monoclinic zirconium oxide, complex formed by a substitutional Nb impurity at the Zr site and interstitial F (Nb_Zr–F_i), charge -1, spin 1/2, about C1 symmetry, nucleus: Zr with 7 O at 2.06 to 2.24 Å, 3.42 Å from the atom with the most spin | HSE06 hybrid DFT (remark: hardly checked against measurements for such a metal; the isotropic part is numerically unsure by about 3 MHz; the isotropic part lacks core polarization) | ⁹¹Zr isotropic hyperfine coupling constant -7.78 MHz